Simulation summary

We ran LDA on CuAl7 (C2/m) (-3.6% in-plane biaxial strain, (001)-oriented (pseudocubic {111})) and found that its density of states within about 0.4 eV of the Fermi energy is 0.354 states/eV per atom. We ran PBEsol on a substitutional hafnium impurity at the scandium site in rocksalt ScN (Fm-3m) (site fraction 1/16) and found that its density of states within about 0.4 eV of the Fermi energy is 0.069 states/eV per atom. When CaHfAg2Sn4 (P4/mmm) is calculated with PBEsol, the density of states within about 0.4 eV of the Fermi energy is 0.438 states/eV per atom. When neutral silicon on the germanium site in WGeSi (I4mm) (calculated in a cell of 27 atoms) is calculated with PBE, the density of states within about 0.4 eV of the Fermi energy is 0.208 states/eV per atom.